When Au on Si's site next to interstitial O in diamond cubic Si (Fd-3m) (charge 0, spin 1/2, about Cs symmetry, nucleus: Si with 4 Si at 2.35 to 2.36 Å, 2.36 Å from the atom with the most spin, mean of 2 alike) is calculated with r²SCAN on HSE06 geometries (remark: the isotropic part lacks core polarization), the ²⁹Si Fermi contact term is -17.8 MHz and the anisotropic ²⁹Si hyperfine constant b (A∥ = a + 2b) is -3.90 MHz.
We ran HSE on V_Si–F_C in 4H-SiC (4H polytype, charge +1, spin 1, on the hexagonal site of Si and the quasi-cubic site of C, about Cs symmetry, nucleus: Si with 4 C at 1.83 to 1.90 Å, 1.83 Å from the atom with the most spin, mean of 2 alike, the lower in isotropic coupling's size of 2 such) (remark: the isotropic part lacks core polarization) and found that its ²⁹Si Fermi contact term is 10.4 MHz and its anisotropic ²⁹Si hyperfine constant b (A∥ = a + 2b) is -0.59 MHz.